Simulation summary

With r2SCAN, we obtain for V4BeGeC2 in P-6m2 a ΔHf of -0.41 eV atom⁻¹.
With HSE06, we obtain for K2Ge2O5 in R3 a theoretical minimum direct energy gap of 4.72 eV.
Calculations on BaAg2As2 in I4/mmm with r2SCAN yield a ΔHf of -0.58 eV atom⁻¹.
With r2SCAN, we obtain for ScVB4 in P6/mmm a volume per atom of 8.8 Å³ per atom.